Calculated properties

ωB97M-V//ωB97X-D3(BJ) predicts that the gas-phase dissociation SiMe3(StBu)⁺ → SiMe3 + StBu⁺ (rearranged) (remark: not checked against measurements) has a dissociation energy at 0 K of 2.11 eV. ωB97M-V//ωB97X-D3(BJ) predicts that the gas-phase dissociation CrOF2⁺ → CrOF⁺ + F (remark: not checked against measurements) has a dissociation energy at 0 K of 2.91 eV. ωB97M-V//ωB97X-D3(BJ) gives the gas-phase dissociation InMe2(Me-amd)⁺ → InMe(Me-amd)⁺ + CH3 (Me-amd: N,N'-dimethylacetamidinato) (remark: not checked against measurements) a dissociation energy at 0 K of 1.04 eV. ωB97M-V//ωB97X-D3(BJ) gives the gas-phase Cl-loss channel [TaOCl3]⁺ → [TaOCl2]⁺ + Cl (remark: not checked against measurements) a dissociation energy at 0 K of 2.20 eV.